Calculated properties

plutonium dodecaboride (PuB₁₂) (Fm-3m, No. 225), uniaxially strained by +1% along [001]
functional: HSE12s
net magnetization: 0.3 μB per atom

Cr8Co6PdPt (P2/m)
functional: r2SCAN
net magnetization: 1.6 μB per atom

U-Rh-Sn compound URhSn (P-62m, No. 189)
functional: N12
net magnetization: 0.7 μB per atom

LaCuV₂O₇Cl (P4/mmm, No. 123), lattice parameters set to LaCuTa₂O₇Cl values
functional: PBEsol
net magnetization: 0.1 μB per atom

trimanganese silicide (Mn₃Si) (Fm-3m, No. 225), uniaxially strained by +1% along [111]
functional: v2-sregTM
net magnetization: 0.7 μB per atom

Co-Pt-Ni-Cu compound CoPt₄Ni₂Cu (P4mm, No. 99)
functional: r2SCAN
net magnetization: 0.7 μB per atom

Mn-Fe-Ni compound MnFe₃Ni₈ (Fmmm, No. 69), applied [001]–[010] shear of +4.5%
functional: WC
net magnetization: 1.3 μB per atom

manganese diselenide (MnSe₂) (P-3m1, No. 164), parallel (FM) spin order
functional: LDA+SOC
net magnetization: 0.9 μB per atom
expt.: MnSe2 (P-3m1): saturation moment per atom 1.3 μB (monolayer, film, approximate, MBE-grown on GaSe-seeded GaAs)

copper chromate (CuCrO₄) (Cmcm, No. 63), uniaxially strained by +1.6% along [100]
functional: PBEsol
net magnetization: 0.2 μB per atom

chromium silver telluride CrAgTe₄ (P2/m, No. 10)
functional: r2SCAN
net magnetization: 0.0 μB per atom

Mg₄MnCd₃S₄Te₄ (Cm, No. 8), uniaxially strained by +4.5% along [010]
functional: AM05
net magnetization: 0.3 μB per atom

C15 PuRu₂
functional: r2SCAN
remark: doubtful
net magnetization: 1.1 μB per atom

Mn-Ru-Pt-Ni compound MnRuPt₂Ni₂ (P2/m, No. 10)
functional: PBEsol
net magnetization: 0.0 μB per atom

Ca2FeO3Br (P4/nmm)
functional: r2SCAN+D3(BJ)
remark: not the ground state
net magnetization: 0.7 μB per atom

Co-Ag compound CoAg (R-3m, No. 166), P = 8 GPa
functional: PBEsol+SOC
net magnetization: 0.8 μB per atom

wolframite-type manganese(II) molybdate
functional: LC-ωPBE
net magnetization: 0.8 μB per atom